First-principles data

C12H19NNiSi (P-1) by r2SCAN+rVV10 → shear modulus 5.8 GPa, Young's modulus 14.8 GPa, Poisson ratio 0.27, density 1.41 g/cm³, hydrostatic bulk modulus 10.8 GPa, universal anisotropy index 1.2
Ba4CaCu2O6(CO3) (Amm2) by r2SCAN with spin–orbit coupling (remark: Its Cu is formally divalent, but has no moment here. Opposed spins weren't tried, and may lie lower and have a far wider gap, so this state and its values may be false) → valence spin splitting 5 meV, valence spin splitting coefficient α 0.06 eV Å, conduction spin splitting 0.00 meV
monoclinic GaLa8Zn2 (C2/m) by DFT-r2SCAN → interband ε2 (3 eV) 9.5, interband ε2 (5 eV) 4.2
monoclinic Br2Cu2S (C2/m) by DFT-r2SCAN → permittivity at 633 nm (ε1) 2.6, permittivity at 633 nm (ε2) 1.5
tetragonal Al10CaCr2 (P4/nmm) by DFT-r2SCAN → states at the Fermi level 0.39 per eV per atom
tetragonal Cl5KSn2 (I4/mcm) by r2SCAN+rVV10 → mean Bader basin volume (K) 21.0 Å³, mean Bader basin volume (Sn) 21.5 Å³, mean Bader basin volume (Cl) 30.2 Å³
Pd2CuAu (R-3m) by DFT-r2SCAN → field gradient Vzz (Pd) -0.74 ×10²¹ V/m², field gradient's asymmetry (Pd) 0.00, quadrupole coupling size (Pd) 11.9 MHz, highest NQR line (Pd) 3.56 MHz, field gradient Vzz (Cu) -1.70 ×10²¹ V/m², field gradient's asymmetry (Cu) 0.00
tetragonal rubidium tetracyanoborate (I4_1/a) by DFT-HSE06 → theoretical least direct gap 7.91 eV, theoretical band gap with spin-orbit coupling 7.87 eV
LaMg2GaGe (I4mm) by DFT-r2SCAN → mean interband ε2 from 800 to 2500 nm 29
triclinic Ag4AlGa2 (P-1) by DFT-r2SCAN → absorption of a small sphere in water (400 to 700 nm) 11 μm²/μm³, absorption of a small sphere in water (700 to 1350 nm) 2.5 μm²/μm³
tetragonal BiScZr (I4/mmm) by DFT-r2SCAN → shear modulus 35.1 GPa, Young's modulus 91.8 GPa, Poisson ratio 0.31, density 7.87 g/cm³, hydrostatic bulk modulus 79.0 GPa, universal anisotropy index 0.61
tetragonal CrNi5Sb (P4/mmm) by DFT-r2SCAN → energy of formation 0.02 eV per atom
orthorhombic Ba2F2O (Ibam) by DFT-r2SCAN → energy above hull 75 meV/atom, cohesive energy 5.27 eV/atom, density 4.62 g/cm³
monoclinic Cs2S2Sn (P2_1/c) by r2SCAN+rVV10 → mean Bader basin volume (Cs) 39.2 Å³, mean Bader basin volume (Sn) 31.2 Å³, mean Bader basin volume (S) 37.2 Å³
orthorhombic EuF4Mg (Cmcm) by DFT-r2SCAN → electrons per atom (filled shells, Eu 5d) 0.6, band centre from the valence band top (filled shells, Eu 5d) -8.19 eV, electrons per atom (filled shells, Eu 4f) 7.0, band centre from the valence band top (filled shells, Eu 4f) -0.14 eV, electrons per atom (filled shells, F 2p) 5.7, band centre from the valence band top (filled shells, F 2p) -7.63 eV
rhombohedral MnSSeZn (R3m) by DFT-r2SCAN → volume 22.2 Å³ per atom
orthorhombic Cl5ThTl (Immm) by r2SCAN+rVV10 → mean electron mass 2.60 electron masses
monoclinic As6O13 (P2_1/m) by r2SCAN with spin–orbit coupling → valence spin splitting 0.00 meV, valence spin splitting coefficient α 0.00 eV Å, conduction spin splitting 0.00 meV, conduction spin splitting coefficient α 0.00 eV Å
cubic AlCrFeHf (F-43m) by DFT-r2SCAN → electron density of states mass 5.5 m_e, effective density of conduction states at 300 K 3.2e+20 per cm³, distance to the next conduction band of its spin 0.17 eV, distance to the conduction bottom of the other spin 0.06 eV, hole mass 0.80 m_e, hole density of states mass 0.95 m_e
tetragonal IInNiO6 (P4_2nm) by DFT-r2SCAN → mean Bader charge (Ni) 1.39 e, mean Bader charge (In) 2.07 e, mean Bader charge (I) 3.63 e, mean Bader charge (O) -1.18 e
rhombohedral NP3S4Sc8 (R-3m) by DFT-r2SCAN → unscreened plasma energy of free electrons 3.78 eV, least unscreened plasma energy over polarisations 3.38 eV, lowest plasmon 18.57 eV, sunlight absorbed by an opaque piece 57 %, daylight through a 10 nm film 60 %, width of hyperbolic range 0.00 eV
tetragonal GaInLi2Se4 (I-4) by DFT-HSE06 → theoretical band gap 2.89 eV
monoclinic C11H12O2S2 (P2_1) by r2SCAN with spin–orbit coupling → valence spin splitting 0.00 meV, conduction spin splitting 0.00 meV
monoclinic Cm3Re2O10 (C2/m) by DFT-r2SCAN → net moment 0.00 μB per formula unit